DFT results

amorphous oxide of Ga and Zn in the atomic ratio 1:1, O atom (of a hydroxyl; neighbours Zn at 1.88 Å (which has 4 O), Zn at 1.98 Å (4 O); H at 0.986 Å; 0.99 Å from the defect) at interstitial H (charge -1; as a hydroxyl; nearest metals Zn at 2.2 Å, Zn at 2.4 Å, Ga at 2.5 Å, Ga at 3.0 Å and Ga at 3.0 Å); r2SCAN ΔSCF (remark: a learned potential made the glass; metals trap two of the electrons; includes a lasting rearrangement of the glass; without the cell's charged background, about 0.2 eV higher per unit of positive charge); O 1s binding energy relative to the average for oxygen in the defect-free film 0.38 eV
sapphire (alumina), complex formed by a substitutional Zr impurity at the Al site and a substitutional La impurity at the Al site (ZrAl–LaAl), charge 0, spin 1/2, about C3 symmetry, nucleus: Al with 6 O at 1.83 to 2.00 Å, 2.89 Å from the atom with the most spin, mean of 3 alike; r2SCAN on HSE06 geometries; e²qQ/h of ²⁷Al 3.85 MHz; net unpaired spin inside the atomic Voronoi polyhedron 0.002 electrons
β-gallium oxide (space group C2/m), substitutional Co impurity at the Ga site (CoGa), Ga site type: 6 × O at mean 2.00 Å, spin polarization 1 μB at q = +1 and 0 μB at q = 0; DD-r2SCAN (remark: the spin is unsure; a lower electronic state was found; the host also self-traps holes; such values missed their lab check); vertical luminescence energy for valence-band hole capture, initial defect charge 0 0.71 eV; E_opt (vertical), hole photoionization to the valence band from charge +1 2.13 eV
initially bare hexagonal La2O3(0001), after adsorbing 1.7 HBr per nm², 1.20 nm² cell; r2SCAN+rVV10; HOMO level of the slab's upper half relative to vacuum -6.17 eV; LUMO level of the upper half of the slab relative to vacuum -2.03 eV
bare amorphous InGaZnO4, surface Zn atom (bonded to 3 O, and to N of the adsorbate; 1.0 Å below the adsorbate-free surface's top heavy atom) beside the adsorbed product of the step Hf(NMe2)3* → Hf(NMe2)2* + NMe2* (earlier: Hf(NMe2)4 dissociates at its bond to NMe2), coverage 0.86 per nm²; r2SCAN ΔSCF on r2SCAN+rVV10 geometries (remark: its lab check passed, but had no case like this; one small patch, and a learned potential made the glass; its calibration, in a metal, may not carry over; the product may have lower forms); Zn 2p3/2 BE (vs. E_vac of the adsorbate-free surface, one-point calibration to experiment) 1027.49 eV
reaction Cu(dmap)2* → Cu(dmap)* + dmap* on Al/Cu-terminated θ-CuAl2(101), dmap: 1-dimethylamino-2-propoxide; rev-vdW-DF2 (remark: it probably has a faster way to split); copper-nitrogen distance in the activated complex (bond being broken) 2.89 angstrom; magnitude of the TS imaginary frequency with the slab atoms held fixed 37 cm-1; total net Bader charge of the adsorbed species in the TS geometry -1.42 e; ZPE difference between transition state and initial state -0.01 eV
polar orthorhombic (Pca21) HfO2 with La on 6.25% of the cation sites and compensating vacancies on 1.56% of the O sites, (111) film at +2% biaxial strain, one quasi-random Hf30La2O63 cell, uniform polarization reversal through the tetragonal structure; r2SCAN+rVV10 (remark: this method missed its lab check; the tetragonal structure is distorted; real films switch at far lower fields); intrinsic switching field from the maximum slope of the energy path, forward 20.7 MV/cm; intrinsic E_c from the steepest slope of the path (backward) 6.5 MV/cm
the reactant complex of the gas-phase oxidative addition Ru(CH2CHCH2)2 + N2H4 → Ru(CH2CHCH2)2(NH2)2, singlet; ωB97M-V//ωB97X-D3(BJ) (remark: not checked against measurements); enthalpy relative to the separated reactants at 298 K -106.0 kJ/mol
polar o-ZrO2 co-doped on the cation sublattice with Ba (3.12%) and W (3.12%), fully relaxed, one Zr30BaWO64 SQS, uniform shift-across (SA) switching path through Pbcm, O passing through the cation planes; r2SCAN+rVV10 (remark: not checked against measurements); polarisation switching barrier 118.7 meV per formula unit; energy of the switched state referenced to the as-built state, dopants staying on the same sites 0.4 meV per formula unit; P_s = ΔP/2 along the c axis 66.8 μC/cm2
β-Si3N4(0001) covered with NH2 (6.0 nm⁻²) and NH (6.0 nm⁻²), band of the twist of NH2 bonded to Hf and Si (mixed with the wag of NH2 bonded to Hf and Si; the higher in wavenumber of 2 such; one mode per cell) at the reacting site after the step N-HfCl2(NH2)* + NH3 → N-HfCl(NH2)2* + HCl (earlier: HfCl4 binds at N-H and loses Cl as HCl, then NH3 replaces the grafted group's Cl with NH2, releasing HCl), 1.5 nm² supercell; GGA-PBEsol (remark: such values missed their lab check in r2SCAN+rVV10; the product may have lower forms); harmonic vibrational wavenumber ν̃ 1048 cm-1
monoclinic hafnium oxide (space group P21/c), complex formed by an O-site vacancy and a substitutional W impurity at the Hf site (VO–WHf), on a 3-coordinated O (⟨O–Hf⟩ = 2.08 Å), M = 2 μB (q = +2) and 1 μB (q = +1), metastable structure at q = +2, +1; HISS (remark: this method missed its lab check); trap level E_t − E_v (+/2+) 4.04 eV; trap depth E_c − E_t (+/2+) 2.54 eV
O vacancy close to the o-HfO2(100)/a-SiO2 heterointerface, 5.0 Å into the amorphous SiO2 from interface 1, total charge 0, reaction: Si-Si + a free H atom → Si• + H-Si, or a bridge of H; HSE06 + transition-state theory with a kT/h prefactor (remark: one path at one site in one model; an end point may not be fully relaxed; may include a change elsewhere in the stack; more than one step, with one saddle converged; the path dips below its end; not checked against measurements); log10 of the reverse-reaction rate per second with zero-point vibrational energy correction, 125 °C -1.2; log10 of the reverse-reaction rate per second with zero-point vibrational energy correction, 400 °C 4.8
amorphous In-Ga-Zn-O (In:Ga:Zn = 1:1:2), Zn atom (bonded to 4 O at 1.95 to 2.03 Å), quenched, defect-free, sample ID 8; LAK on r2SCAN geometries (remark: such values missed their lab check; a learned potential made the glass); C_Q (e²qQ/h) of ⁶⁷Zn -12.4 MHz
AlN(10-10) surface with each top-layer Al capped by one NH2 and each top-layer N by one H, band of the Al-N stretch of NH bonded to Al and Mo (mixed with the Mo-N stretch of NH bonded to Al and Mo; one mode per cell) at the reacting site after the step N-H* + MoO2Cl2 → N-MoO2Cl* + HCl, 0.9 nm² supercell; r2SCAN+rVV10 (remark: the product may have lower forms); harmonic vibrational wavenumber ν̃ 813 cm-1
TiN(100) surface without adsorbates, one impact of a neutral 25 eV Ar atom, normally incident, offset 0.1 Å from the centre of the widest interatomic gap at the top, straight-line path 1.40 Å from an outermost N and 1.58 Å from a second outermost N, T_s = 0 K, at maximum projectile force; PBEsol on r2SCAN geometries (remark: not checked against measurements; one trajectory, not a mean); P.E. w.r.t. the resting slab and a non-interacting projectile 13.46 eV
Si atom occupying an Hf site in amorphous Hf41Si11N48, sample mean, one value per site; r²SCAN (remark: a learned potential made the glass); Bader effective charge of Si, positive for electron loss 2.19 e; Bader volume of Si 8.1 Å³; local moment on the Si atom 0 Bohr magnetons; nearest-neighbour distance from Si 1.76 angstrom